crystal, symmetry, system, method, remark, top zone-centre optical mode [cm-1]
Ta5NbC4, P4/m, -, HSE06, without LO-TO splitting, 578
Ag2HgSnSe4, I-42m, -, r²SCAN, without LO-TO splitting, 226
Mn2CoGa, P4mm, on the lattice of Mn2CoAl, MACE-MPA-0 (machine-learned potential), without LO-TO splitting, 224
CsKBe2Br6, Cm, "+1.5% biaxial strain in the (100) plane, other dimensions held", PBEsol, without LO-TO splitting, 539